1. ordered PbTe$_{0.75}$Se$_{0.25}$ [Pm$\bar{3}$m]: PBEsol0 (remark: doubtful: it includes the strain energy of another functional's geometry) E$_{mix}$ (ref. PbSe and PbTe, both Fm$\bar{3}$m) 29.37 meV per atom
2. ordered PbTe$_{0.5}$Se$_{0.5}$ [P4/mmm]: PET-MAD-S 1.6 (machine-learned potential) E$_{mix}$ (ref. PbSe and PbTe, both Fm$\bar{3}$m) 36.66 meV per atom